DFT results

Calculations on BaLaAlSe4 (space group P21/m) with r2SCAN+rVV10 (remark: elastically unstable) yield a density of 5.10 g/cm³.
Calculations on orthorhombic TeO2 (space group #62) with r2SCAN+rVV10 (remark: elastically unstable) yield a density of 6.24 g/cm³. When TeO2 (paratellurite, P41212) is measured, the density is 5.99 g/cm³ (298 K).
With r²SCAN, we obtain for CuMgF4 (space group I4/mcm) a density of 4.36 g/cm³.
Calculations on hexagonal SmZn3P3 (space group #194) with r²SCAN yield a density of 5.29 g/cm³.
Calculations on Zr4CoAl (space group P4/mcc) with r²SCAN (remark: elastically unstable) yield a density of 6.31 g/cm³.
Calculations on orthorhombic Rb2CoBr4 (space group #62) with r2SCAN+U+rVV10 yield a density of 3.83 g/cm³.
With r2SCAN+rVV10, we obtain for C2H8AsNO3 (space group P21) a density of 2.11 g/cm³.
Calculations on rhombohedral UPuO4 (space group #166) with r2SCAN+U yield a density of 11.3 g/cm³.
Calculations on tetragonal Ba2CuIn7 (space group #115) with r²SCAN yield a density of 6.63 g/cm³.
With r2SCAN+U, we obtain for orthorhombic CuNiF5 (space group #71) a density of 4.31 g/cm³.